Simulation summary

crystal	space group	functional	result
orthorhombic Fe$_2$Mo$_3$O$_{12}$	-	r2SCAN+U+rVV10	frequency of the softest optical mode at the Brillouin-zone center 22 cm^-1
orthorhombic YMoO$_3$	Pnma	DFT (r2SCAN)	frequency of the softest optical mode at the Brillouin-zone center 58 cm^-1
MoO(PO4)	P4/n	r2SCAN+U+rVV10	frequency of the softest optical mode at the Brillouin-zone center 133 cm^-1
orthorhombic K$_4$SnSe$_4$	Pnma	r2SCAN+rVV10	frequency of the softest optical mode at the Brillouin-zone center 30 cm^-1; highest zone-centre vibrational frequency including the LO shift 262 cm^-1; dielectric factor 1/ε∞ − 1/ε0 in the Fröhlich coupling 0.1467
monoclinic Ba$_3$Ge$_2$P$_4$	P2$_1$/c	r2SCAN+rVV10	frequency of the softest optical mode at the Brillouin-zone center 37 cm^-1; highest zone-centre vibrational frequency including the LO shift 353 cm^-1; maximum eigenvalue of the total (electronic + ionic) static dielectric tensor 20.5
monoclinic Mn$_2$Ti$_3$O$_8$	C2/m	r2SCAN+U	frequency of the softest optical mode at the Brillouin-zone center 103 cm^-1
CaCdF4	I41/amd	r2SCAN+rVV10	frequency of the softest optical mode at the Brillouin-zone center 105 cm^-1; highest zone-centre vibrational frequency including the LO shift 447 cm^-1
hexagonal Li$_8$CoO$_6$	P6$_3$cm	r2SCAN+U	frequency of the softest optical mode at the Brillouin-zone center 120 cm^-1
triclinic Zr$_{15}$VO$_{32}$	P1	DFT (r2SCAN)	frequency of the softest optical mode at the Brillouin-zone center 86 cm^-1
trigonal Cd$_4$O$_3$(OH)$_2$	P$\bar{3}$m1	r2SCAN+D4	frequency of the softest optical mode at the Brillouin-zone center 50 cm^-1; highest zone-centre vibrational frequency including the LO shift 3790 cm^-1; cross-plane static permittivity ε$_s$ 8.78
Sr2GdCu2TaO8	I4/mcm	r2SCAN+U	frequency of the softest optical mode at the Brillouin-zone center 55 cm^-1
hexagonal SrHf$_3$N$_4$	P6$_3$/mmc	DFT (r2SCAN)	frequency of the softest optical mode at the Brillouin-zone center 43 cm^-1; maximum zone-center phonon frequency without the nonanalytic correction 581 cm^-1